Computed values

Crystal; Space group; Theory; Remark; Result
Sr₂SnSe₃; Immm, no. 71; r2SCAN+rVV10; -; "mean Bader basin volume (Sr) 19.3 Å³; mean Bader basin volume (Sn) 25.0 Å³; mean Bader basin volume (Se) 37.7 Å³"
Ag2BeSiTe4; I-4; r2SCAN+rVV10; -; "elastic constant (C11) 73.7 GPa; elastic constant (C12) 42.8 GPa; elastic constant (C13) 44.8 GPa; elastic constant (C33) 63.3 GPa; elastic constant (C44) 25.8 GPa; elastic constant (C66) 27.9 GPa"
Rh₂FeGa; Fm-3m, no. 225; r2SCAN; -; "site moments (Rh) 0.58 μB; site moments (Fe) 3.42 μB"
Ta₄SnB₃; P6₃/mmc, no. 194; r2SCAN; -; "unscreened plasma energy of free electrons 3.85 eV; least unscreened plasma energy over polarisations 3.10 eV; lowest plasmon 20.66 eV; sunlight absorbed by an opaque piece 46 %; daylight through a 10 nm film 22 %; width of hyperbolic range 0.00 eV"
TiPdZn; P-3m1, no. 164; r2SCAN; -; "mean Bader basin volume (Ti) 10.0 Å³; mean Bader basin volume (Pd) 20.7 Å³; mean Bader basin volume (Zn) 14.5 Å³"
Sr₂Rh₃ZnGa₄; P-4m2, no. 115; r2SCAN; -; "mean Bader charge (Sr) 1.39 e; mean Bader charge (Rh) -1.04 e; mean Bader charge (Zn) -0.10 e; mean Bader charge (Ga) 0.11 e"
MgTi₃S₆; P-3m1, no. 164; r2SCAN+rVV10; -; "absorption of a small sphere in water (400 to 700 nm) 8.2 μm²/μm³; absorption of a small sphere in water (700 to 1350 nm) 5.4 μm²/μm³"
CdSnSbP; I2₁2₁2₁, no. 24; r2SCAN+rVV10; -; "shear modulus 23.6 GPa; Young's modulus 61.7 GPa; Poisson ratio 0.31; density 5.40 g/cm³; hydrostatic bulk modulus 53.2 GPa; universal anisotropy index 0.66"
NiAu₃As₈; R-3, no. 148; r2SCAN; -; resistivity times mean free path along worst axis 15.3 ×10⁻¹⁶ Ω m²
Zr₂PtSi₂; C2/m, no. 12; r2SCAN; -; "shear modulus 77.2 GPa; Young's modulus 201 GPa; Poisson ratio 0.30; density 8.42 g/cm³; hydrostatic bulk modulus 169 GPa; universal anisotropy index 0.54"
Hf2BSe; R-3m; r2SCAN; -; "electrons per atom (filled shells, Hf 5d) 2.9; band centre from the Fermi level (filled shells, Hf 5d) -3.25 eV; electrons per atom (filled shells, B 2p) 2.7; band centre from the Fermi level (filled shells, B 2p) -2.35 eV; electrons per atom (filled shells, Se 4p) 4.6; band centre from the Fermi level (filled shells, Se 4p) -4.76 eV"
C18H32CdN6O8; C2; r2SCAN+rVV10; -; "mean Bader charge (N) -1.27 e; mean Bader charge (H) 0.14 e; mean Bader charge (Cd) 1.32 e; mean Bader charge (C) 0.65 e; mean Bader charge (O) -1.26 e"
TlInSiS₄; Pnma, no. 62; r2SCAN+rVV10; -; "mean Bader basin volume (Tl) 34.4 Å³; mean Bader basin volume (In) 18.3 Å³; mean Bader basin volume (Si) 5.7 Å³; mean Bader basin volume (S) 31.6 Å³"
Tl₂MnSb₂S₆; C2/m, no. 12; r2SCAN+rVV10; -; states at Fermi level with spin-orbit coupling 0.40 per eV per atom
Na2SrBr2Cl2; C2/m; r2SCAN+rVV10; -; "electron density of states mass 0.38 m_e; effective density of conduction states at 300 K 5.9e+18 per cm³; distance to the next conduction band 0.48 eV; hole mass 2.0 m_e; hole density of states mass 5.0 m_e; effective density of valence states at 300 K 2.8e+20 per cm³"
Pb₃MgCl₈; R-3m, no. 166; HSE06; -; calculated band gap 4.18 eV
AuGe₁₂Si₁₆P₃; P1, no. 1; r2SCAN+SOC; -; "valence split off energy 0.17 eV; valence spin splitting 0.00 meV; valence spin splitting coefficient α 0.27 eV Å; conduction spin splitting 0.00 meV; conduction spin splitting coefficient α 0.08 eV Å"
Y₂FeSi₄; Amm2, no. 38; r2SCAN; -; volume 18.1 Å³ per atom
Mg₄Pd₅Cu; P4/mmm, no. 123; r2SCAN; elastically unstable; "elastic constant (C11) 118 GPa; elastic constant (C12) 131 GPa; elastic constant (C13) 90.8 GPa; elastic constant (C33) 168 GPa; elastic constant (C44) 65.7 GPa; elastic constant (C66) 72.0 GPa"
AgCdBr₄; P2/m, no. 10; r2SCAN+rVV10; -; energy of formation -0.65 eV per atom
CaGe₂VO₇; C2, no. 5; r2SCAN+U; -; "quadrupole coupling size (Ge) 35.7 MHz; highest NQR line (Ge) 5.75 MHz; field gradient Vzz (V) 2.99 ×10²¹ V/m²; field gradient's asymmetry (V) 0.03; quadrupole coupling size (V) 3.77 MHz; highest NQR line (V) 0.807 MHz"
Cs₃PbCo₂F₉; P-3m1, no. 164; r2SCAN+U; -; sizes of spin moments (with spin-orbit coupling, Co) 2.64 μB
Tl₂Ac₂US₆; C2/m, no. 12; r2SCAN+rVV10; -; "electron mass (along b) 12 m_e; electron mass (at 19° from a) 13 m_e; electron mass (at 19° from the normal to the ab plane) 18 m_e"
La4Ru2Pd; Fdd2; r2SCAN; -; "plasma frequency 1.46 eV; rms Fermi velocity 1.93 ×10⁵ m/s; resistivity times mean free path 47.9 ×10⁻¹⁶ Ω m²; lowest plasma frequency 1.45 eV; highest plasma frequency 1.46 eV; resistivity times mean free path along best axis 46.7 ×10⁻¹⁶ Ω m²"